{"formula": "bare (111)-oriented iridium surface", "case": "O atom (bonded to H and C, and to Ir of the surface) of intact adsorbed tBuOH, coverage 0.98 × 10¹⁴ cm⁻²", "xc": "r2SCAN ΔSCF on r2SCAN+rVV10 geometries", "remark": "not checked against measurements", "core-level O 1s binding-energy shift (relative to O bonded to H and C in gaseous tBuOH, after adding the adsorbate-free surface's work function) [eV]": -0.33, "initial-state part of the O 1s shift (relative to O bonded to H and C in gaseous tBuOH, after adding the adsorbate-free surface's work function) [eV]": 2.83, "final-state (screening) part of the O 1s shift (relative to O bonded to H and C in gaseous tBuOH, after adding the adsorbate-free surface's work function) [eV]": -3.16}
{"formula": "polar orthorhombic (Pca21) Hf0.5Zr0.5O2 with Gd on 12.5% of the cation sites and compensating vacancies on 3.12% of the O sites", "case": "(001) film at -2% biaxial strain, one quasi-random Hf14Zr14Gd4O62 cell, uniform polarization reversal with oxygen crossing the cation planes, through Pbcm", "xc": "r2SCAN+rVV10", "remark": "4f levels left out", "volume per cation at the transition state [Å³]": 33.48, "calculated band gap (at the transition state) [eV]": 3.68}
{"formula": "cubic Mo3Si", "sg": "Pm-3n, No. 223", "case": "Br at a vacancy trap on the Mo sublattice, Br uptake from HBr with H2 evolution, at a site bordered by 6 Mo and 3 Si, counting the cost of creating the vacancy by moving one Mo to its elemental phase", "xc": "PBEsol on rescaled r2SCAN geometries", "remark": "not checked against measurements", "heat of solution without zero-point correction [eV]": 4.94, "ZPE-corrected solution energy (ZPE from r2SCAN) [eV]": 4.94}
{"formula": "trigonal Pt2Al3", "sg": "P-3m1, No. 164", "case": "free-standing [10-10] nanowire (d = 0.65 nm), 15-atom Al9Pt6 repeat unit, axial transport at 300 K", "xc": "PBEsol on rescaled r2SCAN geometries", "remark": "not checked against measurements; partly reconstructed from the ideal cut; very sensitive to the Fermi level", "ballistic conductance at E − EF = -0.2 eV [G₀]": 2.91, "ballistic conductance at E − EF = -0.1 eV [G₀]": 3.29, "ballistic conductance at E − EF = +0.1 eV [G₀]": 1.71, "ballistic conductance at E − EF = +0.2 eV [G₀]": 0.719}
{"formula": "Ru(0001) surface with a (2×2) overlayer of O in hcp hollows at 0.25 ML coverage", "case": "band of the symmetric Ru-O stretch of O bonded to three Ru and Ti (the higher in wavenumber of 2 such; one mode per cell) at the reacting site after the step TiCl4 → TiCl3* + Cl*, lateral cell size 1.0 nm²", "xc": "r2SCAN+rVV10", "remark": "such values missed their lab check in r2SCAN+rVV10; the product may have lower forms", "wave number (harmonic) [cm-1]": 377}
{"formula": "reaction AlH(CH3)2* → Al(CH3)2* + H* on Al-terminated θ-CuAl2(001) precovered with 2.2 hfac per nm²", "case": "1.83 nm² cell, hfac: hexafluoroacetylacetonate", "xc": "harmonic transition-state theory on r2SCAN+rVV10//rev-vdW-DF2", "remark": "the same calculation in rev-vdW-DF2 missed its lab check on clean surfaces' barriers; the layer has a lower arrangement that the search missed; counts from the reactant's rearranged layer; the search may have missed a lower arrangement of the layer", "log10(sr) at 300 °C, with sr the reactive sticking coefficient without blocking by the layer": 0.0}
{"formula": "monoclinic HfO2(001) hydroxylated with 7.6 bridging OH/nm²", "case": "recoil ejection of H from the surface, PKA: outermost H with 1 H–O bond to the surface, direction: outward normal, cell: 1.06 nm², temperature: 0 K", "xc": "r2SCAN", "H–O bond length to the surface before the recoil [angstrom]": 0.96, "q_Bader of the kicked H (before the kick) [e]": 0.66, "mean Bader charge on the bonded O neighbors before the kick [e]": -1.33}
{"formula": "HfZrO4", "sg": "P-1, No. 2", "case": "point defect Sc_Hf, atomically ordered alloy", "xc": "DD-RSH-CAM", "remark": "less sure for a partly filled d or f shell; this method missed its lab check", "E(1+/1−) - E_VBM [eV]": 1.67, "E_CBM - E(1+/1−) [eV]": 4.85}
{"formula": "amorphous In-Zn oxide (In:Zn = 1:2)", "case": "O atom (bonded to 1 In and 3 Zn at 1.92 to 2.22 Å), defect-free, quenched sample 5", "xc": "LAK on r2SCAN geometries", "remark": "such values missed their lab check; a learned potential made the glass", "¹⁷O quadrupole coupling C_Q (eQV_zz/h) [MHz]": 0.92}
{"formula": "tetragonal InAlP2", "sg": "P-4m2, No. 115", "case": "point defect Be_In", "xc": "HSE06", "remark": "not checked against measurements", "highest stable defect charge state [e]": 0.00, "q_min (lowest stable charge state) [e]": -1}
{"formula": "otherwise uncovered (110) surface of GaSb", "case": "reaction H2(g) + Cl* → H* + HCl(g) (exchange with a surface group; the molecule's H atom bonds to the surface group's Cl atom, and the rest of the molecule stays on the surface) at a surface Ga atom, H on an adjacent Sb, 1.58 nm² surface cell", "xc": "transition-state theory on HSE06-D3(BJ)//r2SCAN+rVV10", "remark": "not checked against measurements; the products lie above the transition state", "log10 of the gas-surface reaction rate in s⁻¹ per free site at a reactant gas pressure of 1 Torr and 400 °C": -2.7, "log10 of the gas-surface reaction rate in s⁻¹ per free site at a reactant gas pressure of 1 Torr and 550 °C": -1.6, "log10 of the gas-surface reaction rate in s⁻¹ per free site at a reactant gas pressure of 1 Torr and 700 °C": -0.8}
{"formula": "a-Ga-Zn-O (cation ratio Ga:Zn = 1:1)", "case": "Zn atom (bonded to 3 O; to 4 O without the defect; 1.79 Å from the defect) at an O vacancy (charge 0; the missing O was bonded to 1 Ga and 2 Zn; nearest metals Ga at 1.5 Å, Zn at 1.6 Å, Zn at 1.8 Å, Zn at 2.9 Å and Zn at 3.8 Å)", "xc": "LAK on r2SCAN geometries", "remark": "such values missed their lab check; a learned potential made the glass", "electric quadrupole interaction constant C_Q(⁶⁷Zn) [MHz]": -24.1}
{"formula": "CCHCH2CHCCHCH2CO* dissociation to CCHCH2CHCCHCHCO* + H* at the (111) surface of platinum", "xc": "rev-vdW-DF2", "C-H bond length in the transition state (breaking bond) [angstrom]": 1.51, "imaginary frequency of the transition state (magnitude, rigid slab) [cm-1]": 788, "q_Bader(ads) at the TS [e]": -0.20, "zero-point vibrational energy correction to the forward reaction barrier [eV]": -0.16}
{"formula": "reaction MoH2Cp2* → MoH2(Cp)* + (Cp)* on Si-terminated tetragonal MoSi2(112) precovered with 3.6 N(CH3)2 per nm²", "case": "simulation cell of 1.65 nm² in the surface plane", "xc": "rev-vdW-DF2", "remark": "a lower path may have been missed; DFT didn't follow the whole path", "Mo-C bond length in the transition state (breaking bond) [angstrom]": 2.29, "imaginary frequency of the transition state (magnitude, rigid slab) [cm-1]": 181, "q_Bader(ads) at the TS [e]": -0.28, "zero-point vibrational energy correction to the forward reaction barrier [eV]": -0.08}
{"formula": "the reaction CH3CH2I* → C2H5* + I* on Mo(110) precovered with 10.7 F per nm²", "case": "1.12 nm² cell", "xc": "r2SCAN+rVV10//rev-vdW-DF2", "remark": "the same calculation in rev-vdW-DF2 missed its lab check on clean surfaces' barriers; the layer has a lower arrangement that the search missed; the layer rearranges into a higher form than its reference, and a lower one may exist; any barrier to entering the layer is left out; further bonds break past the saddle", "apparent activation barrier, referenced to the gas-phase reactant [eV]": -0.92}
{"formula": "monoclinic ZrO2", "case": "N_O–F_O pair, charge -1, spin 1/2, on the O site with 4 Zr at a mean 2.21 Å and the O site with 3 Zr at a mean 2.09 Å, about C1 symmetry, nucleus: Zr with 7 O at 2.05 to 2.30 Å, 3.3 Å from the atom with the most spin", "xc": "r2SCAN on HSE06 geometries", "remark": "not checked against measurements", "e²qQ/h (⁹¹Zr) [MHz]": -21.2}